Simulation summary

* CaPbI4 [C2/m, #12]: r2SCAN + SOC spin-orbit-induced spin splitting in the valence band 0.00 meV, valence-band spin-splitting constant 0.00 eV Å, energy separation of the spin-split conduction bands 0.00 meV, conduction-band spin-splitting coefficient α 0.00 eV Å
* Nb2TeO8 [C2/m, #12]: r2SCAN + SOC spin-orbit-induced spin splitting in the valence band 0.00 meV, valence-band spin-splitting constant 0.00 eV Å, energy separation of the spin-split conduction bands 0.00 meV, conduction-band spin-splitting coefficient α 0.00 eV Å
* CsNaP3 [Fmmm]: r2SCAN + SOC spin-orbit-induced spin splitting in the valence band 0.00 meV, valence-band spin-splitting constant 0.00 eV Å, energy separation of the spin-split conduction bands 0.00 meV, conduction-band spin-splitting coefficient α 0.00 eV Å
* talc (Mg3Si4O10(OH)2) [P-1, #2]: r2SCAN + SOC spin-orbit-induced spin splitting in the valence band 0.00 meV, valence-band spin-splitting constant 0.00 eV Å, energy separation of the spin-split conduction bands 0.00 meV, conduction-band spin-splitting coefficient α 0.00 eV Å
* RbAg2AsS4 [I222, #23]: r2SCAN + SOC spin-orbit-induced spin splitting in the valence band 0.00 meV, energy separation of the spin-split conduction bands 0.00 meV
* C10H8ClN3O4 [P2_1, #4]: r2SCAN + SOC spin-orbit-induced spin splitting in the valence band 0.00 meV, energy separation of the spin-split conduction bands 0.00 meV
* Ra2PoBr2 [P-3m1]: r2SCAN + SOC spin-orbit-induced spin splitting in the valence band 0.00 meV, valence-band spin-splitting constant 0.00 eV Å, energy separation of the spin-split conduction bands 0.00 meV, conduction-band spin-splitting coefficient α 0.00 eV Å
* KMgAuSe2 [Cmme]: r2SCAN + SOC spin-orbit-induced spin splitting in the valence band 0.00 meV, valence-band spin-splitting constant 0.00 eV Å, energy separation of the spin-split conduction bands 0.00 meV, conduction-band spin-splitting coefficient α 0.00 eV Å
* Nb3SIBr6 [P3m1, #156]: r2SCAN + SOC spin-orbit-induced spin splitting in the valence band 13 meV, energy separation of the spin-split conduction bands 4 meV, conduction-band spin-splitting coefficient α 0.06 eV Å
* Sr2P2Se6 [P21/c]: r2SCAN + SOC spin-orbit-induced spin splitting in the valence band 0.00 meV, valence-band spin-splitting constant 0.00 eV Å, energy separation of the spin-split conduction bands 0.00 meV, conduction-band spin-splitting coefficient α 0.00 eV Å
* BaGe(AsO4)2 [C2/m, #12]: r2SCAN + SOC spin-orbit-induced spin splitting in the valence band 0.00 meV, valence-band spin-splitting constant 0.00 eV Å, energy separation of the spin-split conduction bands 0.00 meV, conduction-band spin-splitting coefficient α 0.00 eV Å
* Ca2LaBiO6 [P21/c]: r2SCAN + SOC spin-orbit-induced spin splitting in the valence band 0.00 meV, valence-band spin-splitting constant 0.00 eV Å, energy separation of the spin-split conduction bands 0.00 meV, conduction-band spin-splitting coefficient α 0.00 eV Å
* PbCl2-type barium bromide chloride [Pnma, #62]: r2SCAN + SOC spin-orbit-induced spin splitting in the valence band 0.00 meV, valence-band spin-splitting constant 0.00 eV Å, energy separation of the spin-split conduction bands 0.00 meV, conduction-band spin-splitting coefficient α 0.00 eV Å
* LiZrPdAl [F-43m]: r2SCAN + SOC spin-orbit-induced spin splitting in the valence band 33 meV, energy separation of the spin-split conduction bands 0.00 meV
* C9H10ClNO5S [P-1, #2]: r2SCAN + SOC spin-orbit-induced spin splitting in the valence band 0.00 meV, valence-band spin-splitting constant 0.00 eV Å, energy separation of the spin-split conduction bands 0.00 meV, conduction-band spin-splitting coefficient α 0.00 eV Å
* Zn2TeSe [P3m1]: r2SCAN + SOC spin-orbit-induced spin splitting in the valence band 0.00 meV, energy separation of the spin-split conduction bands 0.00 meV, conduction-band spin-splitting coefficient α 0.09 eV Å